Within DFT (r2SCAN), Bi substituting for Zr in amorphous Ru50Zr50 (unweighted average over sites) (remark: not checked against measurements; a learned potential made the glass; only 1 site gave a value; sites were chosen for an easy hop of the host's atom) is found to have a solute–vacancy binding energy for an adjacent Zr vacancy (positive = attraction) of 0.35 eV and an energy barrier for hopping into an adjacent Zr vacancy of 0.24 eV.